| Compound | Space group | Theory | Result |
|---|---|---|---|
| LiBC | F-43m | HSE | calculated band-gap energy 2.70 eV |
| LiBaFeTe3 | Cmcm | r²SCAN | magnetization M 0.00 μB per atom |
| Zr2Cu6P5 | R-3m | r²SCAN | formation energy from the elements -0.62 eV atom⁻¹ |
| K2HfS3 | Fddd | r²SCAN | formation energy from the elements -1.70 eV atom⁻¹ |
| Fe2NiGa | P42/mmc | GGA-PBE | ρ 8.27 g/cm^3; energy relative to competing phases 69 meV per atom; cohesive energy E_c 4.44 eV atom⁻¹; Fermi-level density of states 0.69 per eV per atom |
| Ac4P2H2TeS | R3m | optB86b-vdW | formation energy from the elements -1.50 eV atom⁻¹ |
| La3IrI3 | I4132 | r²SCAN+rVV10 | ρ 6.64 g/cm^3; cohesive energy E_c 4.95 eV atom⁻¹ |
| Sr2MnInO5 | Ima2 | r²SCAN+U | calculated minimum direct band gap 1.77 eV |
| CsAuF6 | F-43m | r²SCAN | compression modulus 7 GPa |
| Mg2ThBr6 | P3m1 | r²SCAN+rVV10 | ρ 5.02 g/cm^3; cohesive energy E_c 3.79 eV atom⁻¹ |
| Al(OH)2F·2H2O | Imm2 | r²SCAN+rVV10 | magnetization M 0.00 μB per atom |
| CsCuCl5 | C2/c | GGA-PBE | ρ 2.65 g/cm^3; energy relative to competing phases 50 meV per atom; cohesive energy E_c 2.45 eV atom⁻¹ |